Simulation summary

According to r2SCAN, a (110) film of Y3Au2Zn (thickness ≈ 13 Å, Cu substituted for the outermost Au) has a N(E) within ~0.2 eV of E_F of 0.718 states/eV per atom. At the BEEF-vdW level, the (110) surface of Mg2Zn3Ga4 (Fmmm) (8.8 Å film) (remark: doubtful: the cells may differ in a second way, such as a distortion that only some of them made, so their differences needn't come from the stated change) shows a N(E) within ~0.2 eV of E_F of 0.330 states/eV per atom. According to r2SCAN, CaLa2Ru(1 0 0) surface (C2/m, No. 12) (6.3 Å thick) has a N(E) within ~0.2 eV of E_F of 0.796 states/eV per atom. According to PBEsol, the (100) surface of Ca2AgIn (Pmma) (10.5 Å film) (remark: doubtful) has a N(E) within ~0.2 eV of E_F of 0.706 states/eV per atom. At the HSE06 level, a (11-20) film of CsPtF6 (thickness t ≈ 8 Å (ordered-cell indices)) shows a N(E) within ~0.2 eV of E_F of 0.585 states/eV per atom. At the HISS level, YScSe2(11-20) surface (P-3m1, No. 164) (9.5 Å thick) shows a N(E) within ~0.2 eV of E_F of 0.530 states/eV per atom. According to GAM, Y2Zr2N3(0 0 1) surface (C2/m, No. 12) (5.5 Å thick) has a N(E) within ~0.2 eV of E_F of 0.966 states/eV per atom. At the PBEsol level, CaAu3Zn3(0001) surface (P6_3/m, No. 176) (4.2 Å thick) (remark: doubtful) shows a N(E) within ~0.2 eV of E_F of 0.279 states/eV per atom. According to HSE06, Mo4Cr3(1 0 0) surface (I4/mmm, No. 139) (7.5 Å thick) has a N(E) within ~0.2 eV of E_F of 0.629 states/eV per atom. At the r2SCAN level, LiRuO3(11-20) surface (R-3c, No. 167) (7.6 Å thick) shows a N(E) within ~0.2 eV of E_F of 0.475 states/eV per atom. At the MS0 level, RhAl3(11-20) surface (P6_3/mmc, No. 194) (8.5 Å thick) shows a N(E) within ~0.2 eV of E_F of 0.327 states/eV per atom. At the MS1 level, MoCo2(10-10) surface (P6_3/mmc, No. 194) (8.0 Å thick) shows a N(E) within ~0.2 eV of E_F of 0.967 states/eV per atom, a DOS spin polarization near E_F of -13.65 % and a highest spin moment of any atom of 1.748 μ_B. According to PBEsol, the (11-20) surface of Sc2PBi (P63/mmc) (7.6 Å film) has a N(E) within ~0.2 eV of E_F of 0.691 states/eV per atom. According to r2SCAN, the (100) surface of Co3B (Pnma) (12.7 Å film) has a N(E) within ~0.2 eV of E_F of 0.763 states/eV per atom, a DOS spin polarization near E_F of -49.92 % and a highest spin moment of any atom of 1.929 μ_B. According to SOGGA, Ti3Fe4Ga (P4/mmm, No. 123) has a N(E) within ~0.2 eV of E_F of 0.642 states/eV per atom. According to HSE06, La2PtGa (P2_1/m, No. 11) has a N(E) within ~0.2 eV of E_F of 0.683 states/eV per atom. At the HSE06+D3(BJ) level, a sheet of PdNb2S4Se2 (C2/m, No. 12) (2 ML) shows a N(E) within ~0.2 eV of E_F of 0.141 states/eV per atom. At the HSEsol level, MgPd5Al4(1 1 0) surface (P4/mmm, No. 123) (8.6 Å thick) shows a N(E) within ~0.2 eV of E_F of 0.328 states/eV per atom. At the HSE06 level, the (001) surface of Mg2La3In4 (C2/m) (17.2 Å film) shows a N(E) within ~0.2 eV of E_F of 0.517 states/eV per atom. At the HISS level, Fe3Pt2Ni(1 0 1) surface (P4/mmm, No. 123) (10.3 Å thick) shows a N(E) within ~0.2 eV of E_F of 0.252 states/eV per atom, a DOS spin polarization near E_F of -16.29 % and a highest spin moment of any atom of 3.504 μ_B. According to PBEsol+D3(BJ), Au3In4Sn2 (I-4m2, No. 119) (remark: doubtful) has a N(E) within ~0.2 eV of E_F of 0.326 states/eV per atom. According to PBEsol+D3(BJ), the (110) surface of CaCuBi (F-43m) (11.6 Å film) has a N(E) within ~0.2 eV of E_F of 0.107 states/eV per atom. At the r²SCAN+SOC level, La2IrPd(1 1 0) surface (P4/mmm, No. 123) (5.0 Å thick) (remark: doubtful) shows a N(E) within ~0.2 eV of E_F of 0.573 states/eV per atom. According to BEEF-vdW, NiCu2Zn3(10-10) surface (P-3m1, No. 164) (3.5 Å thick) (remark: doubtful) has a N(E) within ~0.2 eV of E_F of 0.426 states/eV per atom. At the r2SCAN level, a (110) film of Sc3Ru2Co (parent-cubic {110} orientation, thickness of about 9 Å, with replacement of the outermost cobalt by rhodium) shows a N(E) within ~0.2 eV of E_F of 0.825 states/eV per atom. According to HSE06, UB2 (P6/mmm) has a N(E) within ~0.2 eV of E_F of 0.472 states/eV per atom and a Fermi velocity averaged over the Fermi surface of 4.279 10⁵ m/s. According to HSE03+SOC, ordered W0.5Mo0.5Al (P4mm, No. 99) has a N(E) within ~0.2 eV of E_F of 0.368 states/eV per atom and a Fermi velocity averaged over the Fermi surface of 5.225 10⁵ m/s. At the r2SCAN level, the (11-20) surface of Zr2S3 (R-3) (9.2 Å film) shows a N(E) within ~0.2 eV of E_F of 0.382 states/eV per atom. At the HISS level, the (101) surface of Nb4GaSb2 (I4/mcm) (8.9 Å film) shows a N(E) within ~0.2 eV of E_F of 0.413 states/eV per atom. At the PBEsol level, Mg5In4Al (P4/mmm) shows a N(E) within ~0.2 eV of E_F of 0.374 states/eV per atom. At the PBEsol level, Y6RhZn5(0 1 0) surface (Cmmm, No. 65) (14.8 Å thick) shows a N(E) within ~0.2 eV of E_F of 0.758 states/eV per atom. At the r2SCAN level, Nb2VSe4(0 1 0) surface (C2/m, No. 12) (3.4 Å thick) (remark: not the ground state) shows a N(E) within ~0.2 eV of E_F of 0.270 states/eV per atom, a DOS spin polarization near E_F of 96.21 % and a highest spin moment of any atom of 2.565 μ_B.